TiRb2Si3O9 (P63/m, #176)
functional: r2SCAN
bulk modulus B0: 80 GPa

AuIr2Y5 (I4/mcm, #140)
functional: r2SCAN
bulk modulus B0: 76 GPa

InZr2Sc (I4/mmm, #139)
functional: r2SCAN
bulk modulus B0: 87 GPa

Ti2FeMnO6 (P1, #1)
functional: r²SCAN+U
bulk modulus B0: 180 GPa

Zn3PtBa (Imma, #74)
functional: r2SCAN
bulk modulus B0: 63 GPa

NiLa6Ge2S14 (P3, #143)
functional: r2SCAN
bulk modulus B0: 63 GPa

Rh5NbTi6 (Immm, #71)
functional: r2SCAN
bulk modulus B0: 196 GPa

MgP3O9 (Cc)
functional: r2SCAN
bulk modulus B0: 38 GPa

In9Ni2Ca (P6/mmm, #191)
functional: r2SCAN
bulk modulus B0: 58 GPa

Ba5As2O12S2 (Pm, #6)
functional: r2SCAN
bulk modulus B0: 57 GPa

Al5Sb3Te3 (Pmm2)
functional: r²SCAN+rVV10
bulk modulus B0: 41 GPa

ScCuZn2 (Cmcm)
functional: r2SCAN
bulk modulus B0: 101 GPa

IrV3Nb2 (P63/mmc, #194)
functional: r2SCAN
bulk modulus B0: 229 GPa

In3AgY3Ge2 (P-62m, #189)
functional: r2SCAN
bulk modulus B0: 76 GPa

Al2AgSe4 (I-4, #82)
functional: r²SCAN+rVV10
bulk modulus B0: 36 GPa

IrCuS4 (P21/c, #14)
functional: r2SCAN
bulk modulus B0: 122 GPa